With RPBE//r²SCAN+rVV10, we obtain for the etch step *Al + *OH + HF(g) + H2O(g) → *Al-F + H2O(g) + H2O(g) (HF turning OH into H2O, with H2O as the proton's relay) on AlN(10-10) facet whose top Al atoms each carry one OH and whose top N atoms each carry one H (0.93 nm² cell) (remark: not checked against measurements; the surface is metastable, as it has a lower form) a co-adsorption energy of both molecules before reaction (negative if bound) of -0.51 eV, a reaction energy (from the separated reactants to the separated products) of -0.51 eV, a reaction energy (from the separated reactants to the separated products, at the best site found) of -0.51 eV, a reaction energy (from the separated reactants to the adsorbed products, before desorption) of -0.46 eV and a desorption energy of both gaseous products of -0.05 eV.